formula  space group  case  theory  computed Eg [eV]  expt.
Na2ZnSnO4  I-42m  -  HSE06  3.2  -
SiO2  C2/m  no spin  r2SCAN+rVV10  6.1  SiO2 (quartz, P3121): band gap = 9.0 eV (approximate)
Al2MgN4Si  Pc, #7  -  r2SCAN  4.7  -
rock-salt BaTe  Fm-3m  -  r2SCAN  2.0  -
ordered Ga0.5Al0.5O  R-3m, #166  -  r2SCAN  0.0  -
zinc titanium nitride (ZnTiN2)  P4/nmm, #129  -  r2SCAN  1.1  -
BeInAl2SiN5  P21  -  HSE06  4.5  -
AlFeO6Te  P-421m, #113  -  r2SCAN  1.4  -